H2 N1 Sc2 [P-3m1] by DFT (r2SCAN) => magnitude of the N quadrupole coupling constant 0.026 MHz, max. NQR freq. (N) 0.020 MHz, electric field gradient V_zz at H 0.11 ×10²¹ V/m², EFG asymmetry parameter η at the H site 0.00, magnitude of the H quadrupole coupling constant 0.0074 MHz, max. NQR freq. (H) 0.0055 MHz
Ca3CoN3 [P63/m] by DFT (r2SCAN) => magnitude of the Co quadrupole coupling constant 110 MHz, max. NQR freq. (Co) 23.6 MHz, electric field gradient V_zz at N -1.61 ×10²¹ V/m², EFG asymmetry parameter η at the N site 0.71, magnitude of the N quadrupole coupling constant 0.798 MHz, max. NQR freq. (N) 0.740 MHz
Ba1 In1 Ir1 Zn2 [P4/mmm] by DFT (r2SCAN) => magnitude of the Zn quadrupole coupling constant 45.4 MHz, max. NQR freq. (Zn) 13.6 MHz, electric field gradient V_zz at In -38.7 ×10²¹ V/m², EFG asymmetry parameter η at the In site 0.00, magnitude of the In quadrupole coupling constant 722 MHz, max. NQR freq. (In) 120 MHz
Ba2 In1 O6 Ru1 [Fm-3m] by DFT (r2SCAN) => magnitude of the In quadrupole coupling constant 0.285 MHz, max. NQR freq. (In) 0.048 MHz, electric field gradient V_zz at Ru -0.011 ×10²¹ V/m², EFG asymmetry parameter η at the Ru site 0.00, magnitude of the Ru quadrupole coupling constant 0.125 MHz, max. NQR freq. (Ru) 0.038 MHz
F6 Hg1 Li1 Rb1 [P312] by DFT (r2SCAN) => magnitude of the Li quadrupole coupling constant 0.014 MHz, max. NQR freq. (Li) 0.007 MHz, electric field gradient V_zz at F 20.0 ×10²¹ V/m², EFG asymmetry parameter η at the F site 0.11
In1 Sr2 Zn2 [Cmmm] by DFT (r2SCAN) => magnitude of the Zn quadrupole coupling constant 15.8 MHz, max. NQR freq. (Zn) 4.57 MHz, electric field gradient V_zz at In -6.37 ×10²¹ V/m², EFG asymmetry parameter η at the In site 0.69, magnitude of the In quadrupole coupling constant 119 MHz, max. NQR freq. (In) 19.0 MHz
Ba2 Cu2 Mg1 [R-3m] by r2SCAN+rVV10 => magnitude of the Mg quadrupole coupling constant 11.9 MHz, max. NQR freq. (Mg) 3.56 MHz, electric field gradient V_zz at Cu 5.27 ×10²¹ V/m², EFG asymmetry parameter η at the Cu site 0.00, magnitude of the Cu quadrupole coupling constant 28.0 MHz, max. NQR freq. (Cu) 14.0 MHz
Ca1 Ge1 Mg3 N4 [Cm] by DFT (r2SCAN) => magnitude of the Ge quadrupole coupling constant 28.8 MHz, max. NQR freq. (Ge) 4.79 MHz
In1 Y8 Zn2 [C2/m] by DFT (r2SCAN) => magnitude of the In quadrupole coupling constant 107 MHz, max. NQR freq. (In) 17.7 MHz
Ti2NiOsSb2 [I-42d] by DFT (r2SCAN) => magnitude of the Ni quadrupole coupling constant 0.956 MHz, max. NQR freq. (Ni) 0.478 MHz, electric field gradient V_zz at Sb 2.85 ×10²¹ V/m², EFG asymmetry parameter η at the Sb site 0.63, magnitude of the Sb quadrupole coupling constant 37.4 MHz, max. NQR freq. (Sb) 10.5 MHz
C₆H₇IN₂S [P-1] by r2SCAN+rVV10 => magnitude of the I quadrupole coupling constant 88.7 MHz, max. NQR freq. (I) 23.6 MHz
K₂TaCl₆ (potassium hexachlorotantalate(IV)) [Fm-3m] by r2SCAN+rVV10 => magnitude of the Ta quadrupole coupling constant 2014 MHz, max. NQR freq. (Ta) 432 MHz, electric field gradient V_zz at Cl 6.64 ×10²¹ V/m², EFG asymmetry parameter η at the Cl site 0.41, magnitude of the Cl quadrupole coupling constant 13.1 MHz, max. NQR freq. (Cl) 6.74 MHz
Cs1 La1 Mg1 Te3 [Cmcm] by r2SCAN+rVV10 => magnitude of the La quadrupole coupling constant 24.6 MHz, max. NQR freq. (La) 5.23 MHz, electric field gradient V_zz at Mg -1.05 ×10²¹ V/m², EFG asymmetry parameter η at the Mg site 0.00, magnitude of the Mg quadrupole coupling constant 5.03 MHz, max. NQR freq. (Mg) 1.51 MHz
KGaAl2I8 [P-3] by r2SCAN+rVV10 => magnitude of the Ga quadrupole coupling constant 2.15 MHz, max. NQR freq. (Ga) 1.08 MHz, electric field gradient V_zz at Al -0.174 ×10²¹ V/m², EFG asymmetry parameter η at the Al site 0.00, magnitude of the Al quadrupole coupling constant 0.617 MHz, max. NQR freq. (Al) 0.185 MHz
F2 O1 Zn2 [Ibam] by DFT (r2SCAN) => magnitude of the O quadrupole coupling constant 1.66 MHz, max. NQR freq. (O) 0.478 MHz, electric field gradient V_zz at F 7.61 ×10²¹ V/m², EFG asymmetry parameter η at the F site 0.81
Ba1 Nb1 O6 V1 [P3] by DFT (r2SCAN) => magnitude of the Nb quadrupole coupling constant 43.3 MHz, max. NQR freq. (Nb) 7.21 MHz, electric field gradient V_zz at V 1.06 ×10²¹ V/m², EFG asymmetry parameter η at the V site 0.00, magnitude of the V quadrupole coupling constant 1.33 MHz, max. NQR freq. (V) 0.285 MHz
SrHCl (strontium hydride chloride) [P4/nmm] by DFT (r2SCAN) => magnitude of the H quadrupole coupling constant 0.0005 MHz, max. NQR freq. (H) 0.0004 MHz, electric field gradient V_zz at Cl -1.22 ×10²¹ V/m², EFG asymmetry parameter η at the Cl site 0.00, magnitude of the Cl quadrupole coupling constant 2.41 MHz, max. NQR freq. (Cl) 1.20 MHz
Nb2 Sn1 Ti1 [P4/mmm] by DFT (r2SCAN) => magnitude of the Nb quadrupole coupling constant 40.0 MHz, max. NQR freq. (Nb) 6.22 MHz, electric field gradient V_zz at Sn -0.35 ×10²¹ V/m², EFG asymmetry parameter η at the Sn site 0.00
C₉H₉ClO [Fdd2] by r2SCAN+rVV10 => magnitude of the Cl quadrupole coupling constant 68.0 MHz, max. NQR freq. (Cl) 34.1 MHz
Ga3 In1 Pt4 Sr2 [P-4m2] by DFT (r2SCAN) => magnitude of the In quadrupole coupling constant 43.4 MHz, max. NQR freq. (In) 7.24 MHz
EuAsO2Br [P21/m] by DFT (r2SCAN) => magnitude of the As quadrupole coupling constant 213 MHz, max. NQR freq. (As) 120 MHz, electric field gradient V_zz at Br 4.29 ×10²¹ V/m², EFG asymmetry parameter η at the Br site 0.81, magnitude of the Br quadrupole coupling constant 32.0 MHz, max. NQR freq. (Br) 17.7 MHz
BaAg2MnV2O8 [P-3] by r2SCAN+U => magnitude of the V quadrupole coupling constant 0.234 MHz, max. NQR freq. (V) 0.050 MHz
Au1 Ba6 In2 N1 [P2₁/c] by DFT (r2SCAN) => magnitude of the N quadrupole coupling constant 0.206 MHz, max. NQR freq. (N) 0.166 MHz
rutile chromium dioxide by r2SCAN+U => magnitude of the O quadrupole coupling constant 1.34 MHz, max. NQR freq. (O) 0.397 MHz
B4 Hf2 Mn5 [Fmmm] by DFT (r2SCAN) => magnitude of the B quadrupole coupling constant 1.29 MHz, max. NQR freq. (B) 0.738 MHz
IrZnIn2 [P63/mmc] by DFT (r2SCAN) => magnitude of the In quadrupole coupling constant 115 MHz, max. NQR freq. (In) 19.1 MHz
Al1 Au1 Hf4 N2 [P-6m2] by DFT (r2SCAN) => magnitude of the N quadrupole coupling constant 0.218 MHz, max. NQR freq. (N) 0.164 MHz
As2 Mn1 Sc3 Zr3 [P-62m] by DFT (r2SCAN) => magnitude of the Zr quadrupole coupling constant 18.5 MHz, max. NQR freq. (Zr) 5.53 MHz, electric field gradient V_zz at Mn 4.36 ×10²¹ V/m², EFG asymmetry parameter η at the Mn site 0.00, magnitude of the Mn quadrupole coupling constant 34.8 MHz, max. NQR freq. (Mn) 10.4 MHz
Ag2 Bi1 Ca1 Sb1 [P4/nmm] by r2SCAN+rVV10 => magnitude of the Bi quadrupole coupling constant 375 MHz, max. NQR freq. (Bi) 62.5 MHz, electric field gradient V_zz at Sb 7.65 ×10²¹ V/m², EFG asymmetry parameter η at the Sb site 0.00, magnitude of the Sb quadrupole coupling constant 100 MHz, max. NQR freq. (Sb) 30.1 MHz
Sc2NiAuC [P4/mmm] by DFT (r2SCAN) => magnitude of the Ni quadrupole coupling constant 21.5 MHz, max. NQR freq. (Ni) 10.7 MHz, electric field gradient V_zz at C -1.14 ×10²¹ V/m², EFG asymmetry parameter η at the C site 0.00
Mn2PtSb6 [P-31m] by DFT (r2SCAN) => magnitude of the Sb quadrupole coupling constant 240 MHz, max. NQR freq. (Sb) 65.9 MHz
At1 O6 Rb1 Sr2 [R-3] by DFT (r2SCAN) => magnitude of the Sr quadrupole coupling constant 46.3 MHz, max. NQR freq. (Sr) 7.72 MHz, electric field gradient V_zz at At -2.70 ×10²¹ V/m², EFG asymmetry parameter η at the At site 0.00, electric field gradient V_zz at O 14.0 ×10²¹ V/m², EFG asymmetry parameter η at the O site 0.12